DFT results

Calculations on Po₃TeSe₈ (space group C2) with rVV10 (remark: doubtful: the gap is so narrow that the bands may be inverted) yield a hole effective mass (harmonic mean over directions) of 0.129 m_0. With TASK, we obtain for BeMgSi₂P₄ (space group I-4) a hole effective mass (harmonic mean over directions) of 0.433 m_0. With LDA, we obtain for CsLaO₂ (space group R3m) (remark: doubtful) a hole effective mass (harmonic mean over directions) of 1.969 m_0. Calculations on Bi3SbO2Te4 (space group Cm) with r2SCAN+D3(BJ)-ATM (remark: doubtful) yield a hole effective mass (harmonic mean over directions) of 0.515 m_0. With LDA, we obtain for CsSnTe₂S (space group P1) a hole effective mass (harmonic mean over directions) of 0.502 m_0. Calculations on HfSn₂GeO₈ (space group C2/m) with OFR2 yield a hole effective mass (harmonic mean over directions) of 1.629 m_0. With SG4, we obtain for Li2BeSiTe4 (space group I-4) a hole effective mass (harmonic mean over directions) of 0.349 m_0. With PBEsol, we obtain for BeCuGaSe₃ (space group Cm) (remark: doubtful) a hole effective mass (harmonic mean over directions) of 0.287 m_0. With r2SCAN+rVV10, we obtain for Sc₂As₂STe₅ (space group R3m) a hole effective mass (harmonic mean over directions) of 0.341 m_0. With r2SCAN+rVV10, we obtain for Na₂LaO₆I (space group R-3) a hole effective mass (harmonic mean over directions) of 1.999 m_0. Calculations on Na2TaSBr5 (space group I4mm) with r2SCAN (remark: doubtful) yield a hole effective mass (harmonic mean over directions) of 1.474 m_0. With r2SCAN+D4, we obtain for Li₂MgZnN₂ (space group R3m) a hole effective mass (harmonic mean over directions) of 0.520 m_0. With WC, we obtain for LuIn₃O₄F₄ (space group P1) (remark: doubtful) a hole effective mass (harmonic mean over directions) of 1.549 m_0. Calculations on thallous nitrate (space group R3m) with vdW-DF-cx (remark: doubtful: it relaxed to a cell whose proportions differ from the given one's by over 8%) yield a hole effective mass (harmonic mean over directions) of 3.637 m_0. With vdW-DF-C09, we obtain for Ga₂B₄As₃Sb₃ (space group P3m1) a hole effective mass (harmonic mean over directions) of 0.184 m_0. Calculations on AuBiO₄ (space group I-4) with r2SCAN (remark: doubtful) yield a hole effective mass (harmonic mean over directions) of 2.030 m_0.